DFT results

[r²SCAN] low-density non-crystalline InGaZnO₄ (mass density 5.53 g/cm³), Zn atom (bonded to 4 O; 3.42 Å from the defect) at an O vacancy (charge 0; the missing O was bonded to 1 In, 2 Ga and 1 Zn; nearest metals Ga at 1.7 Å, Zn at 1.8 Å, In at 2.4 Å, Ga at 2.5 Å and Ga at 3.4 Å) (remark: such values missed their lab check; a learned potential made the glass): ⁶⁷Zn quadrupolar coupling constant C_Q = 29.5 MHz, electric field gradient asymmetry parameter = 0.67